Calculated properties

We ran r²SCAN on the (01-18) surface of Tl2BiInSe4 (space group R-3m) and found that its surface energy σ is 0.21 J m-2.
We ran r²SCAN+rVV10 on the (1 1 0) face of magnesium cadmium arsenide (MgCd2As2) (space group I41/acd) and found that its surface energy σ is 0.69 J m-2.
We ran r²SCAN+rVV10 on the (0 1 3) face of terbium iron chromium oxide (Tb4FeCr3O12) (space group P2/m) and found that its surface energy σ is 1.49 J m-2.
We ran r²SCAN+rVV10 on the (20-21) surface of Rh3InBi2 (space group P-6m2) and found that its surface energy σ is 1.23 J m-2.
When the (11-20) face of delafossite CuRhO2 (space group R-3m) is calculated with r²SCAN+U, the surface energy σ is 1.60 J m-2.
When the (111) surface of InN (space group F-43m) is calculated with r²SCAN+rVV10, the surface energy σ is 2.36 J m-2.
When the (0 0 1) face of γ-yttrium disilicate (space group P21/c) is calculated with r²SCAN, the surface energy σ is 1.40 J m-2.
We ran r²SCAN on the (02-21) face of iridium gallium silicide (IrGaSi6) (space group R-3) (remark: may be polar) and found that its surface energy σ is 1.25 J m-2.